Computed values

Calculations on orthorhombic Hf-Zr-Rh compound Hf2Zr3Rh3 (Immm, #71) with HSEsol yield a density of electronic states g(E) within roughly 0.2 eV on either side of the Fermi level of 0.675 states/eV per atom.

Calculations on hexagonal Sc-Zr-Al compound Sc2ZrAl6 (P6/mmm, #191) with r2SCAN+rVV10 yield a density of electronic states g(E) within roughly 0.2 eV on either side of the Fermi level of 0.307 states/eV per atom.

Calculations on tetragonal Sr-Ru-Sn compound SrRuSn3 (1 0 0) (I4mm, #107) (film thickness 7.2 Å) with PBEsol yield a density of electronic states g(E) within roughly 0.2 eV on either side of the Fermi level of 0.798 states/eV per atom.

With PBEsol, we obtain for In3AlP4 (R-3m) a density of electronic states g(E) within roughly 0.2 eV on either side of the Fermi level of 0.487 states/eV per atom.

With r²SCAN, we obtain for tetragonal Zr-Ti-Ir compound Zr5Ti4Ir4 (1 1 0) (I4/m, #87) (film thickness 14.9 Å) a density of electronic states g(E) within roughly 0.2 eV on either side of the Fermi level of 0.923 states/eV per atom.

With HSE06, we obtain for TaRhCoZn (I-4m2) a density of electronic states g(E) within roughly 0.2 eV on either side of the Fermi level of 0.262 states/eV per atom and an average Fermi velocity of 7.102 10⁵ m/s.

Calculations on tetragonal Zr-Mn-Zn compound Zr3Mn2Zn (1 1 0) (P4/mmm, #123) (film thickness 9.0 Å) with LDA yield a density of electronic states g(E) within roughly 0.2 eV on either side of the Fermi level of 1.243 states/eV per atom, a spin polarization P close to the Fermi level of -36.95 % and a largest on-site spin moment of 1.568 μB.

With HSE06, we obtain for tetragonal La-Sc-Ag compound La2ScAg (1 1 0) (P4mm, #99) (film thickness 10.0 Å) a density of electronic states g(E) within roughly 0.2 eV on either side of the Fermi level of 0.953 states/eV per atom.